DFT results

Cd2HgSe3 (space group R3), Au substituting for Cd (site 1 of 2), 1 in 8; hybrid DFT (HSE06) (remark: doubtful); net spin magnetic moment per cell 0.000 Bohr magnetons; maximum atom-resolved spin moment 0.000 Bohr magnetons
Y2ZnIn (space group Fm-3m), (110) surface, 7.7 Å film; DFT (LDA) (remark: doubtful: it includes the strain energy of another functional's geometry); surface energy per unit area 1.19 J/m^2
orthorhombic CaKClBr₂ (110) surface (space group Cmcm, orthorhombic), 12.1 Å thick; DFT-PBEsol; surface energy per unit area 0.31 J/m^2
rhombohedral LISe (space group R-3m, rhombohedral); DFT-PBEsol; formation enthalpy -0.81 eV per atom
InAl5P5Sb (space group Cm); DFT-PBEsol; theoretical largest eigenvalue gap in the neighborhood of the Fermi level 0.708 eV; theoretical energy separation between the highest filled and lowest empty states 0.708 eV
tetragonal In₃MoZr₄ (space group P4/mmm, tetragonal), neutral Mo on the Zr site (12-fold site), cell size N_atoms = 32; DFT-PBEsol; density of states within about 0.4 eV of the Fermi energy 0.681 states/eV per atom
CsNiBr3 (space group P63/mmc), (11-20) surface, 11.1 Å film; HISS; maximum atom-resolved spin moment 1.694 Bohr magnetons
rhombohedral W₄Ti₄C₅ (space group R3m, rhombohedral), vanadium dopant on a Ti site (3-fold site), substituted fraction x = 1/8; DFT-PBEsol; density of states within about 0.4 eV of the Fermi energy 0.471 states/eV per atom
cubic CuPdIrTi (110) surface (space group F-43m, cubic), 4.3 Å thick; DFT (r2SCAN); surface energy per unit area 1.98 J/m^2
rhombohedral Mn₃CrMg₂S₈ (space group R-3m, rhombohedral), neutral Cr on the Mg site, cell size N_atoms = 28; DFT-PBEsol; density of states within about 0.4 eV of the Fermi energy 0.624 states/eV per atom; spin polarization near the Fermi level -50.65 %; net spin magnetic moment per cell 24.22 Bohr magnetons; maximum atom-resolved spin moment 3.012 Bohr magnetons
rhombohedral BeCs₄P₂ (space group R-3m, rhombohedral); DFT (r2SCAN); bulk modulus B_0 15 GPa
monoclinic BaPt₂GeBi (space group P2₁/m, monoclinic); r²SCAN+SOC; density of states within about 0.2 eV of the Fermi energy 0.331 states/eV per atom